DFT results

crystal	symmetry	method	remark	excess enthalpy over a mechanical mixture of P6222 MoSi2 and P6222 MoGe2 [meV per atom]
trigonal MoSiGe	P3_212	HSE03	doubtful: it includes the strain energy of another functional's geometry	30.55